We ran optPBE-vdW on CsCd4N2As (space group P4/mmm) and found that its formation energy from the elements is 0.27 eV per atom.